Calculated properties

At the QSGW level, LaPtAsO₆ (No. 149) shows a calculated direct band gap of 5.582 eV.
At the r2SCAN level, the Hf-Sn compound Hf₃Sn (No. 194) shows a cell volume per atom of 21.5 Å^3/atom.
According to r2SCANh, CdBeSe₂ (cadmium beryllium selenide) (No. 122) (at the lattice parameters of MgBeSe₂) has a calculated band-gap energy of 3.07 eV.
According to PET-MAD-S 1.6 (machine-learned potential), Mg7HgO8 (Pmmm) has a min. optical phonon freq. at Γ (imag. as negative) of 90.11 cm^-1, a directionally averaged lattice thermal conductivity κL at 300 K of 5.662 W/mK and a mean phonon thermal conductivity κph at 300 K, excluding phonon-isotope scattering of 5.769 W/mK.
At the GAM level, Ta2Nb (P4/nmm) shows a C33 of 260.5 GPa, a C44 of 92.65 GPa, a Poisson's ratio νH in the Hill approximation of 0.326, a polycrystalline longitudinal elastic wave velocity vl of 4.585 km s⁻¹, a shear sound speed (polycrystalline) of 2.332 km s⁻¹ and a Debye temperature from elastic constants of 295.3 K.
According to PBEsol, Ga₄AlN₅ (gallium aluminum nitride) (No. 119) has a min. optical phonon freq. at Γ (imag. as negative) of 131.0 cm^-1, a directionally averaged lattice thermal conductivity κL at 300 K of 107.0 W/mK, a basal-plane (⊥ c) lattice thermal conductivity at T = 300 K of 123.8 W/mK and a mean phonon thermal conductivity κph at 300 K, excluding phonon-isotope scattering of 120.1 W/mK.
At the HSE06 level, Sc₂GaAlN₄ (scandium gallium aluminum nitride) (No. 123) (+2.4% biaxial (001) strain at constant perpendicular cell length) shows a mean NN distance of 2.148 angstrom, a shortest N–X distance (X in the first shell) of 2.104 angstrom and a longest N–X distance (X = first-shell neighbor) of 2.250 angstrom.
According to PET-OMat-S (machine-learned potential), Hf₃Al₄B₂ (hafnium aluminum boride) (No. 155) (remark: doubtful: the cell and its end members may not have kept one structure) has a ΔH_mix relative to HfB₂ (P6/mmm) and HfAl₂ (P6/mmm) of 354.4 meV per atom.